First-principles data

cubic stannic sulfide (SnS2) (space group Fd-3m, no. 227), shear strain of +1.8% between the [001] and [110] directions by DFT-HSE06 => theoretical VBM–CBM gap 2.04 eV [expt.: unstrained SnS2 (hexagonal, P-3m1): band gap = 2.3 eV]
tetragonal HfTiSb (space group P4/nmm, no. 129) by DFT (LDA) => theoretical VBM–CBM gap 0.00 eV
bismuthinite (Bi2S3) (space group Pnma), -1.6% uniaxial strain along [001] by DFT (LDA) => theoretical VBM–CBM gap 1.06 eV [expt.: unstrained Bi2S3 (orthorhombic, Pnma): band gap = 1.3 eV]
orthorhombic Ge5Si2C (space group Cmm2, no. 35), at 12 GPa by DFT-r2SCAN => theoretical VBM–CBM gap 0.00 eV